Computed values

Calculations on the band of the bend of CH bonded to two C and Hf (the 5th highest in wavenumber of 5 such; 3 modes per cell) at the reacting site before the step O-Hf(C5H5)(OH)2* + H2O → O-Hf(OH)3* + CpH (earlier: HfCp(NMe2)3 binds at O-H and loses NMe2 as HNMe2, then H2O replaces the grafted group's NMe2 with OH, releasing HNMe2 (twice)) on α-cristobalite SiO₂(101) with a single-silanol density of 4.9 nm⁻² (computational cell 1.6 nm² in area) with rev-vdW-DF2 (remark: not checked against measurements) yield an integrated IR absorption intensity per cell, polarised along the surface normal of 60 km/mol.
Calculations on the band of the antisymmetric C-H stretch of CH3 bonded to N (the higher in wavenumber of 2 such; 2 modes per cell) at the reacting site before the step N-Hf(NH2)(NMe2)2* + NH3 → N-Hf(NH2)2(NMe2)* + HNMe2 (earlier: Hf(NMe2)4 binds at N-H and loses NMe2 as HNMe2, then NH3 replaces the grafted group's NMe2 with NH2, releasing HNMe2) on (0001) face of beta-Si₃N₄ carrying 6.0 NH₂ sites and 6.0 NH sites per nm² (computational cell 1.5 nm² in area) with r2SCAN+rVV10 (remark: not checked against measurements) yield an integrated IR absorption intensity per cell, polarised along the surface normal of 5.8 km/mol.
With r2SCAN+rVV10, we obtain for the band of the antisymmetric C-H stretch of CH2 bonded to C and N (one mode per cell) at the reacting site after the step Si-H* + Hf(NEtMe)4 → Si-Hf(NEtMe)3* + HNEtMe on H-saturated Si(100)-2×1 (two H per dimer, one on each Si) (computational cell 1.2 nm² in area) (remark: not checked against measurements; the product may have lower forms) an integrated IR absorption intensity per cell, polarised along the surface normal of 3.5 km/mol.